PBEsol+SOC gives AuIn2 in I4/mcm a density of electronic states g(E) within roughly 0.2 eV on either side of the Fermi level of 0.366 states/eV per atom.
HSE predicts that La2CSe in P6_3/mmc has a formation energy per atom of -1.15 eV per atom.